compound; space group; theory; resistivity ρ at 300 K [μΩ cm]
ScNi4Cd; F-43m; PBEsol; 12